| Crystal | System | Theory | Remark | ⁷¹Ga C_Q [MHz] |
|---|---|---|---|---|
| underdense amorphous InGaZnO$_4$ of density 5.53 g/cm³ | Ga atom (bonded to 4 O at 1.82 to 1.88 Å), undefected host, quenched structure no. 6 | HSE06 on r2SCAN geometries | such values missed their lab check; a learned potential made the glass | -16.0 |